Computed values

Crystal, Space group, Case, Theory, Remark, Result
Mn₂As, No. 216, "(1 1 0) face, 5.8 Å thick", PBEsol+SOC, "doubtful: the run may have ended in a false, metastable or unconverged electronic or spin state", "density of states within about 0.2 eV of the Fermi level 1.141 states/eV per atom; largest spin moment on one atom 2.631 μB; largest orbital moment on one atom, in size 0.017 μB"
BaRhPt₂Ga₄, No. 166, "(10-10) face, 3.7 Å thick", PBEsol, doubtful, density of states within about 0.2 eV of the Fermi level 0.632 states/eV per atom
TaRu₅, No. 189, "(10-10) face, 16.4 Å thick", PBEsol, -, density of states within about 0.2 eV of the Fermi level 1.055 states/eV per atom
ZrCoBC, No. 129, "(1 0 0) face, 8.4 Å thick", PBEsol, -, density of states within about 0.2 eV of the Fermi level 0.526 states/eV per atom
Heusler ScPd₂Pb, -, "(1 1 0) face, 9.3 Å thick", LDA, -, density of states within about 0.2 eV of the Fermi level 0.622 states/eV per atom
Co₄InS₈, No. 216, "(0 0 1) face, 9.6 Å thick", r2SCAN, -, density of states within about 0.2 eV of the Fermi level 0.477 states/eV per atom
BaZn₂AlSn, No. 107, "(1 0 0) face, 11.5 Å thick", rMS-RPBEl, -, density of states within about 0.2 eV of the Fermi level 0.340 states/eV per atom
InAl₂P₂Sb, No. 156, -, r²SCAN+SOC, -, density of states within about 0.2 eV of the Fermi level 0.086 states/eV per atom
Y₄AuAl₃, No. 123, "(1 1 0) face, 12.6 Å thick", r²SCAN+SOC, -, density of states within about 0.2 eV of the Fermi level 0.559 states/eV per atom
MoIr, No. 123, "(1 1 0) face, 9.7 Å thick", PBEsol, -, density of states within about 0.2 eV of the Fermi level 0.973 states/eV per atom
PtAu3, P-6m2, -, HSE06, -, density of states within about 0.2 eV of the Fermi level 0.306 states/eV per atom; mean Fermi velocity 11.36 10⁵ m/s
CaRhSi, No. 129, "(1 0 0) face, 8.2 Å thick", mBEEF, -, density of states within about 0.2 eV of the Fermi level 0.461 states/eV per atom
L12 FePd₃, -, "(3 1 1) face, 3.5 Å thick", PBEsol+SOC, -, "density of states within about 0.2 eV of the Fermi level 0.895 states/eV per atom; largest spin moment on one atom 3.331 μB; largest orbital moment on one atom, in size 0.116 μB"
IrB₂, No. 59, "(1 0 0) face, 4.7 Å thick", PBEsol, -, density of states within about 0.2 eV of the Fermi level 0.364 states/eV per atom
IrCu, No. 12, "(0 1 0) face, 8.0 Å thick", PBEsol, -, density of states within about 0.2 eV of the Fermi level 1.041 states/eV per atom
Mn2Ga2Sn, -, "(0001) film, about 15 Å thick (on the ordered crystal's own axes), with Cd for the outermost Ga", vdW-DF2, -, density of states within about 0.2 eV of the Fermi level 0.693 states/eV per atom; spin polarisation near the Fermi level 2.57 %; largest spin moment on one atom 2.502 μB
Hf₃NbAl₂, No. 164, "(10-10) face, 8.3 Å thick", vdW-DF-cx, -, density of states within about 0.2 eV of the Fermi level 0.918 states/eV per atom
Pt2B, Fddd, "(010) surface, 6.4 Å film", MS1, doubtful, density of states within about 0.2 eV of the Fermi level 0.427 states/eV per atom
YCo₂AlC, No. 63, "(1 0 0) face, 7.6 Å thick", PBEsol, -, density of states within about 0.2 eV of the Fermi level 0.785 states/eV per atom
Ca₂RhIn₃, No. 194, "(10-10) face, 5.1 Å thick", r2SCAN, -, density of states within about 0.2 eV of the Fermi level 0.875 states/eV per atom
Mn₃Ge, No. 221, "(3 1 1) face, 4.3 Å thick", optPBE-vdW, doubtful, density of states within about 0.2 eV of the Fermi level 0.857 states/eV per atom; spin polarisation near the Fermi level 6.28 %; largest spin moment on one atom 3.000 μB
W₇Ag, No. 65, "(0 1 0) face, 6.6 Å thick", HSE06, -, density of states within about 0.2 eV of the Fermi level 0.634 states/eV per atom
LaAg2Sn, P63/mmc, -, SOGGA, -, density of states within about 0.2 eV of the Fermi level 0.721 states/eV per atom
TiW, No. 67, "(0 1 0) face, 9.1 Å thick", PBEsol, -, density of states within about 0.2 eV of the Fermi level 1.438 states/eV per atom
Lu₂PbCl₂, No. 166, "two-dimensional structure, 2 layers thick", r²SCAN+rVV10, -, density of states within about 0.2 eV of the Fermi level 0.129 states/eV per atom
ZrGa₂Al₃, -, "thin (001)-oriented layer, thickness: approx. 12 Å, indexing: ordered cell, substitution: In for outermost Al", r2SCAN, -, density of states within about 0.2 eV of the Fermi level 0.314 states/eV per atom
MnAu₄Ag, No. 123, "(1 0 1) face, 9.4 Å thick", SCAN+rVV10, not the ground state; doubtful, density of states within about 0.2 eV of the Fermi level 0.356 states/eV per atom; spin polarisation near the Fermi level 0.11 %
Sc₃CoCu₂, No. 65, "(0 1 0) face, 20.2 Å thick", LDA, -, density of states within about 0.2 eV of the Fermi level 0.748 states/eV per atom; largest spin moment on one atom 0.000 μB
Ti4MoN4, I4/m, "(100) surface, 13.2 Å film", HISS, -, density of states within about 0.2 eV of the Fermi level 0.331 states/eV per atom
NiV₂Se₄, -, "thin (010)-oriented layer, around 8 angstroms thick, outermost selenium swapped out for tellurium", optPBE-vdW, -, density of states within about 0.2 eV of the Fermi level 0.716 states/eV per atom; spin polarisation near the Fermi level 3.70 %; largest spin moment on one atom 1.110 μB
Ba₃Ag₂Sn₂, -, "thin (001)-oriented layer, thickness: approx. 8 Å, indexing: ordered cell, substitution: Si for outermost Sn", rMS-RPBEl, -, density of states within about 0.2 eV of the Fermi level 0.612 states/eV per atom
PtNi3, C2/m, -, mBEEF, -, density of states within about 0.2 eV of the Fermi level 0.516 states/eV per atom; mean Fermi velocity 4.726 10⁵ m/s; spin polarisation near the Fermi level -33.30 %; largest spin moment on one atom 0.950 μB